DFT results

tetragonal CaRh2GaSi(100) (P4/nmm), 8.2 Å thick film
functional: DFT (r2SCAN)
density of states within about 0.2 eV of the Fermi level: 0.384 states/eV per atom

cubic V3Mn(110) (Fm-3m), 6.1 Å thick film
functional: BLYP
density of states within about 0.2 eV of the Fermi level: 1.339 states/eV per atom

cubic ZrPtZn2 (F-43m)
functional: WC
density of states within about 0.2 eV of the Fermi level: 0.418 states/eV per atom
mean Fermi velocity: 3.565 10⁵ m/s

RuCo5Al6 (Cmmm), (010) surface, 18.1 Å film
functional: hybrid DFT (HSE06)
density of states within about 0.2 eV of the Fermi level: 0.225 states/eV per atom

tetragonal TaCu5(110) (P4/mmm), 7.7 Å thick film
functional: DFT (r2SCAN)
density of states within about 0.2 eV of the Fermi level: 0.588 states/eV per atom

ZrTiSn, film with its surfaces parallel to the (001) planes, thickness: approx. 8 Å, indexing: ordered cell, substitution: Ga for outermost Sn
functional: DFT (LDA)
density of states within about 0.2 eV of the Fermi level: 1.784 states/eV per atom
largest spin moment on one atom: 0.000 μB

FeAs4 (C2/m), (001) surface, 18.6 Å film
functional: rev-vdW-DF2
density of states within about 0.2 eV of the Fermi level: 0.340 states/eV per atom

hexagonal CoMoP2(11-20) (P6_3/mmc), 8.2 Å thick film
functional: DFT (r2SCAN)
density of states within about 0.2 eV of the Fermi level: 0.685 states/eV per atom

rhombohedral Rh2Ni3 (R-3m)
functional: hybrid DFT (HSE06)
density of states within about 0.2 eV of the Fermi level: 0.494 states/eV per atom
spin polarisation near the Fermi level: -43.80 %
largest spin moment on one atom: 1.216 μB

tetragonal Co4PdAl5(101) (P4/mmm), 5.5 Å thick film
functional: LDA+SOC
density of states within about 0.2 eV of the Fermi level: 0.985 states/eV per atom
largest spin moment on one atom: 1.312 μB
largest orbital moment on one atom, in size: 0.112 μB

tetragonal Hf3Ru2Pd(110) (P4/mmm), 9.0 Å thick film
functional: hybrid DFT (HSE06)
density of states within about 0.2 eV of the Fermi level: 0.554 states/eV per atom

VCo8 (I4/mmm), (110) surface, 5.2 Å film
functional: DFT-PBEsol
remark: doubtful
density of states within about 0.2 eV of the Fermi level: 1.573 states/eV per atom
spin polarisation near the Fermi level: -70.82 %
largest spin moment on one atom: 1.623 μB

monoclinic Na6MgSn2 (C2/m)
functional: DFT-PBEsol
density of states within about 0.2 eV of the Fermi level: 0.122 states/eV per atom
shear modulus (Hill average): 8.87 GPa
Young's modulus (Hill average): 22.38 GPa
Poisson's ratio (Hill average): 0.262
longitudinal speed of sound in a polycrystal: 3.298 km/s
transverse speed of sound in a polycrystal: 1.874 km/s

trigonal PdAuSnBi (P3m1)
functional: hybrid DFT (HSE06)
density of states within about 0.2 eV of the Fermi level: 0.350 states/eV per atom
mean Fermi velocity: 10.84 10⁵ m/s

tetragonal Zr2CoNiSb2(110) (I-42d), 8.5 Å thick film
functional: DFT (LDA)
density of states within about 0.2 eV of the Fermi level: 0.545 states/eV per atom

orthorhombic Pt2B (Pnnm)
functional: DFT (r2SCAN)
density of states within about 0.2 eV of the Fermi level: 0.206 states/eV per atom

monoclinic RhNbSe2Te2 (Pm)
functional: r2SCAN+rVV10
density of states within about 0.2 eV of the Fermi level: 0.144 states/eV per atom

tetragonal ZrTiSi(001) (I4/mmm), 7.3 Å thick film
functional: DFT (LDA)
density of states within about 0.2 eV of the Fermi level: 1.263 states/eV per atom

AlB2-type VB2(10-11), 15.6 Å thick film
functional: DFT (r2SCAN)
density of states within about 0.2 eV of the Fermi level: 0.354 states/eV per atom

monoclinic Ta3Mo(001) (P2_1/m), 11.0 Å thick film
functional: hybrid DFT (HSE06)
density of states within about 0.2 eV of the Fermi level: 0.723 states/eV per atom

cubic Ra2YMoO6(110) (Fm-3m), 11.9 Å thick film
functional: DFT-PBEsol
density of states within about 0.2 eV of the Fermi level: 0.511 states/eV per atom

MnAu3 (P63/mmc)
functional: PBEsol+SOC
remark: not the ground state
density of states within about 0.2 eV of the Fermi level: 0.472 states/eV per atom
largest spin moment on one atom: 3.982 μB
largest orbital moment on one atom, in size: 0.022 μB

orthorhombic Sr2Cu2Zn(100) (Immm), 4.2 Å thick film
functional: r2SCAN+SOC
remark: doubtful
density of states within about 0.2 eV of the Fermi level: 0.489 states/eV per atom

tetragonal Y2IrIn(110) (P4/mmm), 7.3 Å thick film
functional: BEEF-vdW
density of states within about 0.2 eV of the Fermi level: 0.833 states/eV per atom

tetragonal YSc2Ni3(110) (P4/mmm), 4.5 Å thick film
functional: DFT-PBEsol
density of states within about 0.2 eV of the Fermi level: 0.757 states/eV per atom

Fe6Co2N (I4/mmm)
functional: DFT (r2SCAN)
density of states within about 0.2 eV of the Fermi level: 0.428 states/eV per atom
spin polarisation near the Fermi level: -10.10 %
largest spin moment on one atom: 2.879 μB

LaIr2Al2, film with its surfaces parallel to the (100) planes, thickness: approx. 8 Å, indexing: ordered cell, substitution: In for outermost Al
functional: HISS
density of states within about 0.2 eV of the Fermi level: 0.377 states/eV per atom

rhombohedral Ag4Cu3Al (R3m)
functional: SG4
density of states within about 0.2 eV of the Fermi level: 0.294 states/eV per atom

tetragonal Sc5MnCu4(110) (P4/mmm), 9.0 Å thick film
functional: HISS
density of states within about 0.2 eV of the Fermi level: 0.573 states/eV per atom
spin polarisation near the Fermi level: 2.43 %
largest spin moment on one atom: 4.277 μB

orthorhombic Pt2GeBi(010) (Pbcm), 10.9 Å thick film
functional: v2-sregTM
density of states within about 0.2 eV of the Fermi level: 0.495 states/eV per atom

rhombohedral Hf2ZrN2 (R3m)
functional: vdW-DF-cx
density of states within about 0.2 eV of the Fermi level: 0.691 states/eV per atom

tetragonal Mn2B(100) (I4/mcm), 5.0 Å thick film
functional: DFT-PBEsol
density of states within about 0.2 eV of the Fermi level: 0.937 states/eV per atom
spin polarisation near the Fermi level: 6.96 %
largest spin moment on one atom: 2.608 μB